Compound & Space group & Functional & K0 [GPa] \\
\hline
Zr2GeSi & P21/m & r²SCAN & 141 \\
9R polytype of BaIrO3 & R-3m & r²SCAN & 120 \\